DFT results

Formula  Case  Theory  Remark  E_TS relative to the separated reactants [eV]  Barrier height measured from the adsorbed state [eV]  TS energy on the inhibited surface relative to that on the uninhibited surface, each at its best site [eV]
bare Ru(0001)  reaction Ru(EtCp)2 → C14H17Ru* + H* (by C-H scission; Ru(EtCp)2 = bis(ethylcyclopentadienyl)ruthenium) at a full inhibitor layer of imidazole (bound by imidazole → C3H3N2* + ½ H2; 4.4 per nm²), 1.57 nm² cell  r²SCAN+rVV10  not checked against measurements; the inhibitors move aside, over an unknown barrier; the top may be a constrained point on the way into the layer  1.52  2.17  3.81